[HSE06 on r²SCAN geometries] melt-quenched amorphous InGaZnO4 (quench rate 3 K/ps), Ga atom (bonded to 4 O; 3.66 Å from the defect) at an O vacancy holding one H (charge -1; as H on metal; the missing O was bonded to 2 Ga and 1 Zn; nearest metals Ga at 1.6 Å, Zn at 1.7 Å, Ga at 2.1 Å, Ga at 3.1 Å and Zn at 3.5 Å) (remark: such values missed their lab check; a learned potential made the glass; it may ionize in a larger cell; metals trap two of the electrons, and in HSE06 such forms are almost never as stable as charge +1): C_Q (e²qQ/h) of ⁷¹Ga = -20.5 MHz
[r²SCAN + defect scattering theory] cubic CoSi in P213, off-center B on the Co site (remark: not checked against measurements; only the initial slope, as a whole at.% may add far less; may not be converged with the cell's size): dilute-limit defect resistivity per at.% = 2120 μΩ cm per at.%
[r²SCAN ΔSCF on r²SCAN+rVV10 geometries] amorphous Al2O3 with 7.2 F per nm², surface Al atom (bonded to 2 F and 3 O; 1.6 Å below the adsorbate-free surface's top heavy atom; one of 2 alike) beside reacted BCl3 (split into BCl2 (on O) and Cl (on Al)), coverage 0.90 per nm² (remark: its lab check passed, but had no case like this; one small patch, and a learned potential made the glass; the surface is metastable, as it has a lower form; other products may be lower): Al 2p3/2 binding energy shift relative to the substrate peak = 0.80 eV, initial-state component of the Al 2p3/2 binding energy shift with respect to the substrate line = 0.52 eV, final-state contribution to the Al 2p3/2 core-level shift relative to the substrate peak = 0.28 eV
[DFT-HSE06] N dangling bond (backed by two Si) near the interface of Si3N4 on Si(111), 3.1 Å deep in a-Si3N4, measured from interface 2 (remark: one site in one model; one charge is only metastable; the glass itself may hold the carrier; this method missed its lab check; includes rebonding): vertical trap level ET − EV(Si) for charge 0 → -1 = 0.55 eV, reorganisation energy released in charge state -1 after vertical charge transition from 0 = 1.29 eV, ΔQ between the relaxed geometries of charge states 0 and -1 = 6.9 amu^½ Å
[r²SCAN+rVV10] a free-standing (101) film of 12 cation layers cut from polar orthorhombic (Pca21) Hf0.5Zr0.5O2, polar axis c, Hf and Zr in alternate planes, with 3 H2O taken up on each face and 1 × (H⁺ taken off on the positive face and H⁺ added on the negative face) per 37 Å² cell (remark: not checked against measurements): eff. coordination no., cation layer 7 from the positive-polarization side = 6.8, eff. coordination no., cation layer 8 from the positive-polarization side = 6.8, eff. coordination no., cation layer 9 from the positive-polarization side = 6.8, eff. coordination no., cation layer 10 from the positive-polarization side = 6.8, eff. coordination no., cation layer 11 from the positive-polarization side = 6.9, eff. coordination no., cation layer 12 from the positive-polarization side = 6.3
[r²SCAN+rVV10] Hf0.5Zr0.5O2 (Pca2₁) doped with Ti at 6.25% of the cation sublattice, (001) epitaxial film, -3% biaxial strain, alloy modeled by one Hf15Zr15Ti2O64 SQS, polarization reversal of 32 formula units along the lowest path found without constraints: transition-state volume per cation = 31.93 Å3, calculated band gap (at the transition state) = 3.47 eV
[DFT-r2SCAN] cubic diamond (C), point defect Ni_C: local magnetic moment on the Ni atom in charge state -2, within its PAW sphere = 1.03 Bohr magnetons
[HISS] near-interface B–H complex (B on the Si site) in SiO2/Si(001), 3.7 Å on the silicon side of interface no. 1 (remark: one site in one model; not checked against measurements): E(products) − E(reactants) for passivation by atom exchange with molecular H2, with εF at silicon midgap = 0.30 eV
[rev-vdW-DF2//r²SCAN+rVV10] W(110) with 0.9 Cl per nm² on its terrace, etch step *WOCl2 + *Cl → WOCl3(g) (the W is an adatom, and takes Cl from the terrace), 1.13 nm² cell (remark: not checked against measurements): ΔE_rxn (to adsorbed products) = 0.95 eV, ΔE_reaction (product adsorbed, most stable form found) = 0.67 eV
[DFT (LDA)] wurtzite GaN with Lu on 16.7% of the cation sites, (0001) film at +1% biaxial strain, one quasi-random Ga40Lu8N48 cell, single domain (remark: not checked against measurements): piezoelectric stress constant e33 = 1.52 C/m2, piezoelectric stress constant e31 = -0.48 C/m2, piezoelectric stress constant e15 = -0.26 C/m2, e31,f = -1.11 C/m2
[ωB97M-V/SMD//B3LYP-D4] wet chemical oxidation of the Ge-Si bond in SiGe (cluster model Ge(SiH3)(OH)2-SiH3) by HO2⁻ in water, extra explicit H2O: 3, etchant: 1 mol/L, path: alternative to lowest found, mechanism: multistep oxidation (remark: this method missed its lab check; ωB97M-V's barriers for Ge and SiGe are far above those from measured etch rates): maximum Gibbs energy rise from the reactants or any minimum to a later transition state at 25 °C = 25.9 kJ mol⁻¹
[DFT-HSE06] orthorhombic HfO2 in Pca21, point defect V_Hf, charge -3, spin 1/2, about C1 symmetry, nucleus: Hf with 7 O at 2.02 to 2.24 Å, 2.11 Å from the atom with the most spin (remark: this charge is never the stable one; the electron may be partly the host's own): spin density integrated over the atom's Voronoi cell = -0.011 electrons, s-orbital spin population in the atom's PAW sphere = -0.001 electrons, atomic d spin population ρd (PAW sphere) = -0.012 electrons
[HSE06-D3(BJ)//r²SCAN+rVV10] CuCl2(001), reaction CuH* + Cl* → Cu vacancy + CuHCl(g) at a top Cu atom (originally bonded to 4 Cl), surface unit cell of 1.67 nm² (remark: not checked against measurements; a lower magnetic state may exist; a state may be metastable; its electronic state is in doubt): desorption energy of the volatile etch product = 3.58 eV
[r²SCAN+rVV10] La-doped wurtzite GaN with La on 16.7% of cation sites, (0001) film, -2% epitaxial strain, one Ga40La8N48 SQS supercell: average Born effective charge of Ga perpendicular to the c axis = 2.66 e, mean Z*zz of Ga (z ∥ c) = 2.80 e, average Born effective charge of La perpendicular to the c axis = 3.91 e, mean Z*zz of La (z ∥ c) = 4.13 e, average Born effective charge of N perpendicular to the c axis = -2.87 e, mean Z*zz of N (z ∥ c) = -3.03 e
[ωB97M-V//r²SCAN+rVV10] (10-10) surface of fluorinated wurtzite-type ZnO, 11.9 F atoms/nm², reaction Zn* + THF(g) → Zn(THF)* at a top Zn atom (originally bonded to 4 F and 1 O), surface unit cell of 1.34 nm² (remark: not checked against measurements; the surface is metastable, as it has a lower form): ligand uptake energy (negative = exothermic) = -1.08 eV
[G0W0@r²SCAN + r²SCAN relaxation energies] alpha-Si3N4, point defect B_N, substitutional site 2a, coordination number 3 with Si ligands, mean bond length at the site 1.73 Å (remark: the host's gap may be too narrow; not converged with the cell's size; not checked against measurements): ε(0/+1) − Ev = 0.70 eV, ε(-1/0) − Ev = 4.38 eV, ε(-2/-1) − Ev = 5.29 eV
[DFT-r2SCAN] 3C-SiC (space group F-43m) doped with 1.5×10²¹ cm⁻³ As occupying 3.12% of the C sites, periodic dopants in the neutral charge state, lattice vectors of the r2SCAN-relaxed undoped host (remark: not checked against measurements): spin-orbit correction to the Fermi energy measured from the conduction band minimum of the undoped host with rigid bands at the same electron density = 0.000 eV
[rev-vdW-DF2] a 6-atom Ru cluster on Si(111), with one CH3 on each top Si atom, lowest form found, unreacted with the surface (remark: the same calculation in r2SCAN+rVV10 missed its lab check; may include a change of the surface itself; an atom lies within the surface; includes the cost of raising sunken adatoms to the surface): per-atom dissociation energy of the supported cluster into isolated adatoms = -1.09 eV, E_(N−1) + E1 − EN (adsorbed clusters and isolated adatom) = 0.02 eV
[PBE0-D3(BJ)] gaseous ZrMeCl3: central-atom-to-ligand Zr-C distance = 2.174 Å, central-atom-to-ligand Zr-Cl distance = 2.329 Å, q(Zr) of the central atom, IAO = 1.33 e, QTAIM charge on the central Zr = 2.32 e
[RPBE//rev-vdW-DF2] the reaction CH3CH(CH2)CH3* → CH3C(CH2)CH3* + H* on Al/Ir-terminated IrAl(110): activation energy from the adsorbed reactant = 0.65 eV
[r²SCAN+rVV10] wurtzite Al0.83Sc0.17N with Gd on 8.33% of the cation sites, stress-free, one quasi-random Al36Sc8Gd4N48 cell, uniform polarization reversal through the layered hexagonal structure (remark: this method missed its lab check; real films switch at far lower fields): intrinsic coercive field from max. dE/dP along the path, forward switching = 21.2 MV/cm, intrinsic coercive field for backward switching, from the steepest slope of the energy path = 21.3 MV/cm
[r²SCAN-D4//ωB97X-D3(BJ)] electron-impact dissociative attachment of NO2 gas forming NO and O⁻ (remark: not checked against measurements): thermodynamic threshold (T = 0 K) = 2.12 eV
[DFT-r2SCAN] cubic CoSi2 in Fm-3m, fluorite structure, uniaxial tension along [100], all other stress components relaxed (remark: run without spin, though a magnetic state lies lower at the highest stress; past the first instability in r2SCAN): σ_true (tension, ε = 45%) = 40.5 GPa, σ_true (tension, ε = 47.5%) = 41.3 GPa, σ_true (tension, ε = 50%) = 42.0 GPa, σ_true (tension, ε = 52.5%) = 42.4 GPa, σ_true (tension, ε = 55%) = 42.6 GPa, σ_true (tension, ε = 57.5%) = 42.7 GPa
[scalar-relativistic Hartree-Fock] isolated neutral Sc–Cr diatomic system, for the lowest-energy unrestricted determinant found (remark: unlike r2SCAN's): number of unpaired electrons (nα − nβ) at r = 1.1 Å = 3, number of unpaired electrons (nα − nβ) at r = 1.2 Å = 3, number of unpaired electrons (nα − nβ) at r = 1.3 Å = 3, number of unpaired electrons (nα − nβ) at r = 2 Å = 5
[ωB97M-V//PBE0-D3(BJ)] the gas-phase reaction Si(CH3)3(N(CH3)2) → SiH(CH3)3 + CH3NCH2 (remark: not checked against measurements): molar reaction enthalpy at 298 K = 149.8 kJ mol⁻¹
[DFT-PBEsol] Si0.5Ge0.5(100), with OH on each dimer's Si and H on its Ge, on alternate sides of the row, band of the Ge-H stretch of GeH bonded to two Ge and Si (mixed with the Ge-H stretch of GeH bonded to Ge and two Si; one mode per cell), 1.2 nm² cell (remark: not checked against measurements; one random arrangement of the alloy): IIR per cell (E ⊥ surface) = 60 km/mol
[r²SCAN with spin–orbit coupling] Cu3Au-type Ni3Sn, crystal structure from r2SCAN: vF (Fermi-surface average) = 1.80 ×10⁵ m/s
[optB88-vdW//rev-vdW-DF2] *MoO2Cl2 → *MoO2Cl + *Cl on Mo(321) predosed with oxygen to 10.8 atoms nm⁻², 1.11 nm² surface supercell (remark: the same calculation in rev-vdW-DF2 missed its lab check on clean surfaces' barriers; the layer rearranges into a higher form than its reference, and a lower one may exist; further bonds break past the saddle): transition-state energy referenced to the vapor-phase reactant = -2.44 eV
[r²SCAN+rVV10 + harmonic transition-state theory on rescaled rev-vdW-DF2 geometries and vibrations] N diffusion into the Si-terminated IrSi(011) surface, axes b < a < c, 1.3 N atoms/nm², from its most stable site on the surface to that up to 2.15 Å deep (remark: not checked against measurements; a whole plane shifted sideways, so it may depend on the slab's size): log10 of the rate coefficient in 1/s at 200 °C = -9.1, log10 of the rate coefficient in 1/s at 300 °C = -5.3, log10 of the rate coefficient in 1/s at 400 °C = -2.5
[RPBE] Σ19 (532)[-111] symmetric tilt grain boundary in rock-salt TiN (remark: not checked against measurements): grain-boundary energy, γGB = 2.219 J m⁻²
[transition-state theory on optB88-vdW//r²SCAN+rVV10 (no better than guessing on published processes)] bare (100) face of TiN vs. amorphous Al2O3 with 7.2 OH per nm², initial uptake of tricarbonyl(cycloheptatriene)molybdenum after the inhibitor butanal (100 Pa; a layer with a one-molecule gap in each cell wherever it stays), partial pressure of the precursor: 10 Pa (remark: r2SCAN+rVV10 missed its lab check on sticking probabilities; first steps on ideal surfaces, not a film's selectivity; one patch of a glass that a learned potential made; the slab has a lower form; this approach missed its lab check on selectivity; uptake on Al2O3 is rough; uptake on TiN(100) is rough): log10 of the uptake rate on TiN(100) over that on Al2O3 at 150 °C = -12.8, log10 of the uptake rate on TiN(100) over that on Al2O3 at 250 °C = -10.1, log10 of the uptake rate on TiN(100) over that on Al2O3 at 350 °C = -8.4
[harmonic transition-state theory on r²SCAN+rVV10//rev-vdW-DF2] scission of chain-like *C6 into *CCCC and *C2 on the Al/Sc-terminated (111) facet of Al3Sc, chain-C6: a chain of bare carbon atoms (remark: the same calculation in rev-vdW-DF2 missed its lab check on barriers): log10(kf/s⁻¹) at 200 °C = 1.3, log10(kf/s⁻¹) at 300 °C = 3.3, log10(kf/s⁻¹) at 400 °C = 4.8